First-principles data

| Formula | Space group | experimental value | Theory | Result |
|---|---|---|---|---|
| VRe3Ni2 | P-62m | - | r2SCAN | volume 13 Å^3/atom |
| CaO2 (calcium dioxide) | I4/mmm | formation enthalpy -157.5 kcal/mol | r2SCAN | formation energy from the elements -2.1 eV/atom |
| RbBa2Nb3O10 | Cmcm | - | HSE06 | calculated direct gap E_g^dir 2.96 eV |
| K3MgH5 | I4/mcm | - | DD-RSH-CAM | calculated electronic band gap 6.3 eV |
| TaTeSe | P-3m1 | - | r²SCAN+D4 | net magnetic moment μ 0.3 Bohr magnetons per atom |
| Li2SnTe2 | P-3m1 | - | r²SCAN+rVV10 | ρ_calc 4.85 g/cm3; decomposition energy ΔE_d (compound minus competing phases) 31 meV per atom; cohesive energy 3.13 eV/atom |
| Pa2OsSe | R-3m | - | r2SCAN | volume 24 Å^3/atom |
| Mn5P2Se2 | Pccm | - | r2SCAN | ρ_calc 4.30 g/cm3; cohesive energy 3.81 eV/atom |
| LiSrBi | P6_3/mmc | - | HSE06 | net magnetic moment μ 0.0 Bohr magnetons per atom |
| BaMg2(PO4)2 | P-3 | - | r2SCAN | volume 15 Å^3/atom |
| SmIn6Ga | P4/mmm | - | r2SCAN | volume 25 Å^3/atom |
| Li3RhSi | Cmcm | - | r²SCAN+rVV10 | net magnetic moment μ 0.0 Bohr magnetons per atom |
| LiBiF4 | Pmmn | - | HSE06 | formation energy from the elements -2.6 eV/atom |
| SrV2O6 (strontium metavanadate) | I4/mmm | - | HSE06 | calculated direct gap E_g^dir 2.81 eV |
| K2NiF4-type potassium tetrafluorocobaltate(II) | - | - | r²SCAN+U | maximum local magnetic moment 2.62 μB; μ_0M_s 0.00 T; energy advantage of parallel spin alignment over the best alternative arrangement -36 meV per magnetic atom |
| Cr3GeN | P-42_1m | - | PBE | G 99.4 GPa; tensile modulus 252 GPa |
| CaFe3O5 | Cmcm | - | r²SCAN+U | ρ_calc 4.95 g/cm3; decomposition energy ΔE_d (compound minus competing phases) -3 meV per atom |
| NO3Cl (chlorine nitrate) | P2_1/m | - | r²SCAN+D4 | volume 17 Å^3/atom |
| YScN2 | R-3m | - | PBE | ρ_calc 5.13 g/cm3; decomposition energy ΔE_d (compound minus competing phases) 54 meV per atom; cohesive energy 6.47 eV/atom |
| Pt5Al2Si | Pbam | - | PBE | ρ_calc 14.79 g/cm3; cohesive energy 5.67 eV/atom; total density of states (TDOS) at E_F 0.40 per eV per atom |
| FeCo3Ga | R3m | - | r2SCAN | net magnetic moment μ 1.6 Bohr magnetons per atom |
| Si3As4S12 | P23 | - | r2SCAN | volume 36 Å^3/atom |
| zinc-blende AlP | F-43m | smallest direct gap 3.62 eV (zincblende, 300 K, excitonic gap, photoluminescence), density 2.4 g/cm³ (cubic, 300 K) | r²SCANh | calculated direct gap E_g^dir 4.44 eV; ρ_calc 2.35 g/cm3; decomposition energy ΔE_d (compound minus competing phases) -607 meV per atom |
| YMnAl | P-62m | - | r2SCAN | ρ_calc 4.40 g/cm3; cohesive energy 3.97 eV/atom; total density of states (TDOS) at E_F 0.301 per eV per atom |